According to PET-OMAD-S (machine-learned potential), TiSiTaC3 (space group C222, #21) has an E_form of -0.02 eV atom⁻¹.